DFT results

Ge₇SSe₂Te₄ (Cm), As(Te) defect (site 2 of 4), 1 out of 12
functional: PET-OMAD-S (machine-learned potential)
remark: doubtful: it relaxed to a cell whose proportions differ from the given one's by over 8%
ΔE_sub: 0.35 eV

Ba₄Au₃Zn (Pmm2), In(Zn) defect, 1 out of 4
functional: r²SCAN
ΔE_sub: -0.53 eV

InGa6P7 (P1), Zn substituting for Ga (site 2 of 3), 1 in 12
functional: BLYP+D3(BJ)
remark: doubtful: it includes the strain energy of another functional's geometry
ΔE_sub: 1.10 eV

SrCa2Pd2 (P4/mbm), Pt substituting for Pd, 1 in 12
functional: PET-OMat-S (machine-learned potential)
ΔE_sub: -0.54 eV

La₅Ru₂Ga (Fmmm), Pb(Ga) defect, 1 out of 4
functional: HSE06
remark: doubtful: the cells may differ in a second way, such as a distortion that only some of them made, so their differences needn't come from the stated change
ΔE_sub: -0.70 eV

dizirconium carbide (Zr₂C) (C2/m), F(C) defect, 1 out of 12
functional: PBEsol
ΔE_sub: -1.24 eV

CrNbCN (P4/mmm), O(N) defect, 1 out of 8
functional: BEEF-vdW
remark: doubtful: it includes the strain energy of another functional's geometry
ΔE_sub: -2.02 eV

InAl₄P₃Sb₂ (R3m), Cd(In) defect, 1 out of 4
functional: vdW-DF2
ΔE_sub: 0.27 eV

Hf₃Zr₃NbN₇ (Cm), Cl(N) defect (site 5 of 7), 1 out of 21
functional: r²SCAN
remark: doubtful: two programs disagree under PBEsol
ΔE_sub: 4.81 eV

AuAg2 (Fddd), Zn substituting for Ag (next to 8 Ag and 4 Au), 1 in 16
functional: PBEsol
ΔE_sub: -0.30 eV

Ca₂CdAsSb (Cmc2₁), Bi(Cd) defect, 1 out of 6
functional: LDA
remark: doubtful: it includes the strain energy of another functional's geometry
ΔE_sub: 1.89 eV

TiTa₃Mo₄ (P4/mmm), Nb(Ta) defect (site 2 of 3), 1 out of 12
functional: r²SCAN+SOC
remark: doubtful: it includes the strain energy of another functional's geometry
ΔE_sub: 0.11 eV